DFT results

monoclinic K2CoI4 (space group P21/m) | SevenNet-l3i5 (machine-learned potential) | cell volume per atom 43.3 Å3/atom
tetragonal LaLuAl2O6 (space group P4/mmm) | SevenNet-0 (machine-learned potential) | cell volume per atom 10.5 Å3/atom